Simulation summary

compound  space group  system  functional  remark  result
Ga$_{2}$In$_{5}$Se$_{2}$Te$_{5}$  P1, no. 1  neutral Va$_\text{In}$ (site 2 of 5), 42-atom cell, from the pure elements  SOGGA  doubtful: it includes the strain energy of another functional's geometry  defect formation energy 0.25 eV
Ta4Cr3  P6/mmm  -  SCAN  -  density of states within about 0.4 eV of the Fermi level 0.814 states/eV per atom
HLaO (11$\bar{2}$0) surface  R$\bar{3}$m, no. 166  8.0 Å film  r2SCAN  -  ionization energy 4.27 eV
GaIn$_{4}$Se$_{2}$Te$_{3}$ (010) surface  R3m, no. 160  6.3 Å film  HSE06  -  work function 4.26 eV
Co$_{2}$IrNiTi$_{8}$  I4/mmm, no. 139  -  PBEsol  -  net moment 0.04 μB/atom
Pt$_{2}$S$_{3}$Se$_{5}$Ti$_{2}$  Pm, no. 6  Cl$_\text{S}$ (site 3 of 3), 8.33% Cl  rev-vdW-DF2  -  density of states within about 0.4 eV of the Fermi level 0.351 states/eV per atom
CsF$_{2}$H$_{4}$K$_{5}$  C2/m, no. 12  -  r2SCAN  doubtful  hole mass (harmonic mean over directions) 1.813 m_e
Mo$_{3}$Se$_{4}$Te$_{4}$W  Cm, no. 8  two-dimensional structure, 2 layers  LDA  doubtful  electron affinity 4.86 eV
Mg$_{2}$SSe$_{4}$Zn$_{3}$  R3m, no. 160  -  PBEsol  -  hole mass (harmonic mean over directions) 0.355 m_e; shear modulus (Hill average) 21.27 GPa; Young's modulus (Hill average) 56.92 GPa; elastic constant C11 93.48 GPa; elastic constant C12 41.93 GPa
CaCoOS  Cmc2$_{1}$, no. 36  neutral Co$_\text{i}$, 32-atom cell  HSE06  -  computed widest gap near the Fermi level 1.139 eV; computed gap between filled and empty levels 1.139 eV; net spin moment of the cell 3 μB; largest spin moment on one atom 2.456 μB
AlCu$_{2}$FeO$_{4}$ (11$\bar{2}$0) surface  P$\bar{3}$m1, no. 164  5.6 Å film  PBEsol  doubtful  electron affinity 4.51 eV
Y6Co3Pd2AuC3  C2/m  -  PBEsol  -  density of states within about 0.4 eV of the Fermi level 0.487 states/eV per atom; energy of mixing from Y2CoPdC and Y2CoAuC in the P4/mmm structure -1.405 meV/atom
Cd3Zn2S5  -  (100) film, about 8 Å thick ({110} on the underlying cubic axes), with O for the outermost S  r2SCAN  -  ionization energy 5.61 eV
Ba$_{2}$PPd$_{6}$Sn  R$\bar{3}$m, no. 166  -  BEEF-vdW  doubtful: the average over energy may be far from the value at the Fermi level itself, and can even change the other way  density of states within about 0.4 eV of the Fermi level 0.392 states/eV per atom
NbNi$_{4}$P$_{2}$ (001) surface  P4$_{2}$/mnm, no. 136  8.8 Å film  HSE06  -  computed band gap 0.00 eV
Ag$_{2}$Cl$_{4}$Zn  I$\bar{4}$, no. 82  Se$_\text{Cl}$, 5% Se  LDA  -  computed widest gap near the Fermi level 1.352 eV; computed gap between filled and empty levels 0.337 eV
Ag$_{2}$Al$_{4}$CuIr  P3m1, no. 156  -  r2SCAN  -  density of states within about 0.2 eV of the Fermi level 0.223 states/eV per atom
Ag$_{3}$Te$_{4}$V  Pmn2$_{1}$, no. 31  -  HSE06+SOC  doubtful  computed widest gap near the Fermi level 0.733 eV; computed gap between filled and empty levels 0.733 eV
Ba$_{2}$BiCu$_{3}$O$_{6}$  P4/mmm, no. 123  neutral Va$_\text{Bi}$, 48-atom cell, from the pure elements  r2SCAN  doubtful  defect formation energy 3.96 eV
Al$_{4}$Co$_{2}$PtRu  P4/mmm, no. 123  -  HSE06  -  volume 12.5 Å³/atom
cinnabar-phase cadmium telluride  -  -  r2SCAN  -  lattice constant a 4.559 Å; lattice constant c 10.48 Å
O$_{8}$SiSrV$_{2}$ (10$\bar{1}$0) surface  P$\bar{3}$, no. 147  9.2 Å film  r2SCAN  -  ionization energy 8.67 eV
Nb$_{7}$Ta  I4/mmm, no. 139  -  r2SCAN  -  density of states within about 0.2 eV of the Fermi level 1.449 states/eV per atom
CuF3  Im-3  neutral Cu interstitial, 32-atom cell, F-rich  r2SCAN+D4  -  defect formation energy 3.09 eV